* TiN(100) (clean surface), reaction Mo(C6H6)2 → C12H11Mo* + H* (by C-H scission, on the surface's metal atoms) at a full inhibitor layer of butanethiol (bound by BuSH → C4H9S* + ½ H2; 5.6 per nm²), less one molecule per cell,, lateral cell area 1.78 nm², under 10 Pa of gas: transition-state theory on r2SCAN+rVV10 (remark: not checked against measurements; a structure isn't fully relaxed; no saddle was found; the inhibitors move aside, over an unknown barrier; the products lie above the transition state; the reference layer relaxed to a lower form; with estimated vibrations) log10 of the reaction probability per collision (250 °C) -32.1
* bare Mo(110), reaction [O]* + Mo(CO)6 → [O]Mo(CO)5* + CO at a full inhibitor layer of CF3COOH (bound by CF3COOH → C2OF3* + O* + ½ H2; 3.9 per nm²), less one molecule per cell,, 1.54 nm² cell, gas at 10 Pa: transition-state theory on optB88-vdW//r2SCAN+rVV10 (remark: not checked against measurements; no saddle was found; the products lie above the transition state; with estimated vibrations) log10 of the reaction probability per collision (250 °C) -8.2
* bare W(110) surface, reaction Mo(CO)6 → Mo(CO)5* + CO* at a full inhibitor layer of benzenethiol (bound by PhSH → C6H5* + S* + ½ H2; 2.0 per nm²), less one molecule per cell,, lateral cell area 1.48 nm², under 10 Pa of gas: transition-state theory on optB88-vdW//r2SCAN+rVV10 (remark: not checked against measurements; an upper limit; with estimated vibrations) log10 of the reaction probability per collision (250 °C) 0.0